Computed values

DFT (PBEsol) run on Hf6PtP2 (P-62m), (10-10) surface, 12.7 Å film finished: mean density of states in a window of roughly ±0.2 eV centred on E_F = 0.893 states/eV per atom
r2SCAN meta-GGA run on (10-10) IrLa surface (P63/mmc), slab thickness = 15.4 Å finished: mean density of states in a window of roughly ±0.2 eV centred on E_F = 0.472 states/eV per atom
r2SCAN meta-GGA run on (11-20) Pd4Sc2LaMg surface (R-3m), slab thickness = 4.6 Å finished: mean density of states in a window of roughly ±0.2 eV centred on E_F = 0.716 states/eV per atom
SG4 run on SnCu2Au2 (P4/mbm) finished: mean density of states in a window of roughly ±0.2 eV centred on E_F = 0.246 states/eV per atom
DFT (PBEsol) run on Ir2CoNi (I-4m2) finished: mean density of states in a window of roughly ±0.2 eV centred on E_F = 1.218 states/eV per atom, average band velocity magnitude at E_F = 3.289 10⁵ m/s, Hill shear modulus = 173.9 GPa, polycrystalline Young's modulus (Hill) = 443.1 GPa, C11 = 468.9 GPa, C12 = 257.8 GPa
DFT (PBEsol) run on Zn3Ag3Mg, slab model of the (0001) surface, ca. 9 Å thick, in the ordered crystal's own setting, outermost Ag sites occupied by Au finished: mean density of states in a window of roughly ±0.2 eV centred on E_F = 0.382 states/eV per atom
HSE06 hybrid DFT run on Sn3Ni2RhLa3 (P-62m) finished: mean density of states in a window of roughly ±0.2 eV centred on E_F = 0.293 states/eV per atom
r2SCAN meta-GGA run on LaFe2Si (R3m), (11-20) surface, 5.9 Å film finished: mean density of states in a window of roughly ±0.2 eV centred on E_F = 0.727 states/eV per atom, spin polarization near the Fermi level = -14.44 %, largest on-site spin moment = 2.558 μB
DFT (PBEsol) run on tetragonal CeC2 (I4/mmm), (110) surface, 15.7 Å film (remark: doubtful: the average over energy may be far from the value at the Fermi level itself, and can even change the other way) finished: mean density of states in a window of roughly ±0.2 eV centred on E_F = 1.669 states/eV per atom
DFT-LDA run on CrNi4 (I4/m), (001) surface, 6.9 Å film finished: mean density of states in a window of roughly ±0.2 eV centred on E_F = 1.749 states/eV per atom, spin polarization near the Fermi level = 8.50 %, largest on-site spin moment = 2.850 μB
SOGGA run on (010) Cu6NiPt surface (C2/m), slab thickness = 5.5 Å (remark: doubtful) finished: mean density of states in a window of roughly ±0.2 eV centred on E_F = 0.623 states/eV per atom
DFT (PBEsol) run on (001) CuCo6 surface (C2/m), slab thickness = 14.7 Å finished: mean density of states in a window of roughly ±0.2 eV centred on E_F = 1.032 states/eV per atom, spin polarization near the Fermi level = -68.62 %, largest on-site spin moment = 1.829 μB
DFT (PBEsol) run on (10-11) Co6TiSi6 surface (P6/mmm), slab thickness = 3.6 Å finished: mean density of states in a window of roughly ±0.2 eV centred on E_F = 1.071 states/eV per atom, spin polarization near the Fermi level = -24.45 %, largest on-site spin moment = 0.487 μB
r2SCAN+SOC run on (11-20) Zr4C2SbS surface (P-6m2), slab thickness = 6.8 Å finished: mean density of states in a window of roughly ±0.2 eV centred on E_F = 0.516 states/eV per atom
DFT (PBEsol) run on (100) In3Pd2 surface (P4/mbm), slab thickness = 10.9 Å finished: mean density of states in a window of roughly ±0.2 eV centred on E_F = 0.436 states/eV per atom
HSE12s run on Ti5Ru6As, (001) film, about 13 Å thick (on the ordered crystal's own axes) finished: mean density of states in a window of roughly ±0.2 eV centred on E_F = 0.458 states/eV per atom
r2SCAN meta-GGA run on AlCo2Ir, slab model of the (110) surface, ca. 7 Å thick (remark: doubtful: the cell isn't fully relaxed) finished: mean density of states in a window of roughly ±0.2 eV centred on E_F = 0.752 states/eV per atom, spin polarization near the Fermi level = -51.68 %, largest on-site spin moment = 1.874 μB
WC run on (110) ZnAgAu2 surface (P4/mmm), slab thickness = 8.3 Å (remark: doubtful) finished: mean density of states in a window of roughly ±0.2 eV centred on E_F = 0.314 states/eV per atom
v2-sregTM run on VIr2 (I41/amd), (001) surface, 17.3 Å film finished: mean density of states in a window of roughly ±0.2 eV centred on E_F = 0.886 states/eV per atom, spin polarization near the Fermi level = 22.13 %, largest on-site spin moment = 0.597 μB
DFT-LDA run on BaAg2Bi2 (P21/m) finished: mean density of states in a window of roughly ±0.2 eV centred on E_F = 0.371 states/eV per atom
HSE03 run on W4Nb (C2/m) finished: mean density of states in a window of roughly ±0.2 eV centred on E_F = 0.335 states/eV per atom
HSE06 hybrid DFT run on (10-10) BiAu surface (P63/mmc), slab thickness = 15.9 Å finished: mean density of states in a window of roughly ±0.2 eV centred on E_F = 0.327 states/eV per atom
HSE06 hybrid DFT run on (010) Mo3Nb2Ti surface (Amm2), slab thickness = 9.1 Å finished: mean density of states in a window of roughly ±0.2 eV centred on E_F = 0.804 states/eV per atom
DFT (PBEsol) run on (100) Al2Ba3Ge2 surface (Immm), slab thickness = 6.5 Å finished: mean density of states in a window of roughly ±0.2 eV centred on E_F = 0.620 states/eV per atom
r2SCAN meta-GGA run on (110) AlCuNiTi surface (F-43m), slab thickness = 10.4 Å finished: mean density of states in a window of roughly ±0.2 eV centred on E_F = 0.585 states/eV per atom
DFT-LDA run on Zn3Fe4, slab model of the (001) surface, thickness ≈ 10 Å, indexed as {100} in the underlying cubic cell finished: mean density of states in a window of roughly ±0.2 eV centred on E_F = 0.994 states/eV per atom, spin polarization near the Fermi level = 22.52 %, largest on-site spin moment = 1.890 μB
r2SCAN+D3(BJ)-ATM run on (10-11) Y3Se2 surface (R-3c), slab thickness = 5.7 Å finished: mean density of states in a window of roughly ±0.2 eV centred on E_F = 0.859 states/eV per atom
DFT (PBEsol) run on (311) Cu3Au-type Ni3Mn surface, slab thickness = 5.3 Å finished: mean density of states in a window of roughly ±0.2 eV centred on E_F = 1.354 states/eV per atom, spin polarization near the Fermi level = -26.00 %, largest on-site spin moment = 3.745 μB
HSE06 hybrid DFT run on InZn2Mg3, slab model of the (110) surface, ca. 9 Å thick, in the ordered crystal's own setting, outermost Mg sites occupied by Ca finished: mean density of states in a window of roughly ±0.2 eV centred on E_F = 0.360 states/eV per atom
DFT (PBEsol) run on Mg3La3PdIn2, (10-10) film, about 13 Å thick (on the ordered crystal's own axes), with Al for the outermost In finished: mean density of states in a window of roughly ±0.2 eV centred on E_F = 1.117 states/eV per atom
AM05 run on (101) Ni2Zr2Sb surface (P4/mbm), slab thickness = 9.6 Å finished: mean density of states in a window of roughly ±0.2 eV centred on E_F = 0.712 states/eV per atom
HSE12 run on BiSrAs (Cmcm) (remark: doubtful) finished: mean density of states in a window of roughly ±0.2 eV centred on E_F = 0.279 states/eV per atom